SiO2 on biaxially strained Si0.75Ge0.25(001) (in-plane lattice constant of Si), Si dangling bond (backed by two Si and one Ge, a centre of the Pb family) near the interface, 0.9 Å into the Si0.75Ge0.25 from interface 1, total charge +1, reaction: Si-H + H in a bond of the channel → bare Si + H2 | DFT (r2SCAN) (remark: one path at one site in one model; the reactants have a lower arrangement; a lower spin state wasn't relaxed; the same calculation in HSE06 missed its lab check) | energy of the reaction's starting state measured from an isolated uncharged dangling bond, H2 in vacuum and a hole at the Si0.75Ge0.25 valence-band top 0.21 eV